Computed values

formula; symmetry; system; functional; remark; result
C16 Al2Cu; -; (101) slab, 7.5 Å thick; LDA; -; density of states within about 0.2 eV of the Fermi level 0.330 states/eV per atom
orthorhombic HfTiSi4; Pmma; neutral H at an interstitial site, 48-atom supercell, referenced to the pure elements; OFR2; doubtful: it includes the strain energy of another functional's geometry; formation energy 1.0 eV